First-principles data

| compound | case | functional | remark | result |
|---|---|---|---|---|
| gaseous SiH(CF3) | name: hydrido(trifluoromethyl)silicon | G0W0@ωB97X-D3(BJ)//ωB97X-D3(BJ) | not checked against measurements | electron binding energy of occupied level 9, numbered downward from the highest with degenerate levels taken together 23.3 eV; electron binding energy of occupied level 10, numbered downward from the highest with degenerate levels taken together 37.8 eV; electron binding energy of occupied level 11, numbered downward from the highest with degenerate levels taken together 40.2 eV |
| gaseous BCl2I | name: dichloroiodoborane | G0W0@ωB97X-D3(BJ)//ωB97X-D3(BJ) | not checked against measurements | electron binding energy of occupied level 9, numbered downward from the highest with degenerate levels taken together 21.8 eV; electron binding energy of occupied level 10, numbered downward from the highest with degenerate levels taken together 25.9 eV; electron binding energy of occupied level 11, numbered downward from the highest with degenerate levels taken together 26.9 eV |
| gaseous Se(OMe)2 | name: dimethoxoselenium | G0W0@ωB97X-D3(BJ)//ωB97X-D3(BJ) | not checked against measurements | electron binding energy of occupied level 9, numbered downward from the highest with degenerate levels taken together 20.6 eV; electron binding energy of occupied level 10, numbered downward from the highest with degenerate levels taken together 22.6 eV; electron binding energy of occupied level 11, numbered downward from the highest with degenerate levels taken together 23.5 eV; electron binding energy of occupied level 12, numbered downward from the highest with degenerate levels taken together 31.0 eV; electron binding energy of occupied level 13, numbered downward from the highest with degenerate levels taken together 31.9 eV |